Formula; Symmetry; System; Functional; Remark; Result; experiment
Li2N2S3O3; C2; uniaxial strain ∥ [100]: -1%; PBE+D3; doubtful: the gap is so narrow that the bands may be inverted; mean electron effective mass 1.20 electron masses; -
hcp Ni; -; -; DFT-PBE; -; "energy relative to the fcc structure 27.82 meV/atom; Poisson's ratio (Hill average) 0.330; longitudinal speed of sound in a polycrystal 5.735 km/s; transverse speed of sound in a polycrystal 2.892 km/s; elastic Debye temperature 435.2 K"; "Ni (Fm-3m): longitudinal speed of sound 5.63 km/s (polycrystal, 293 K), transverse speed of sound 3 km/s (approximate), Debye temperature 375 K (coarse-grained); Ni (fcc, Fm-3m): Poisson's ratio 0.3 (298 K)"
Pt3NiSi4; Pm; -; DFT-PBE; -; density of states within about 0.2 eV of the Fermi level 0.263 states/eV per atom; -
LuNbSe6; Pm; at 1 GPa; PBE+D3(BJ); -; volume 21.8 Å³ per atom; -